Calculated properties

With hybrid DFT (HSE06), we obtain for Al₂SeS₂ (Cc) a mean distance from S to its 2 nearest neighbours of 2.240 Å and a mean distance from Se to its 2 nearest neighbours of 2.418 Å.

With hybrid DFT (HSE06), we obtain for Cs₂Li₂SeS (P-1) a mean distance from S to its 2 nearest neighbours of 2.214 Å.

With rev-vdW-DF2, we obtain for Se3S5 (P1) a mean distance from S to its 2 nearest neighbours of 2.199 Å.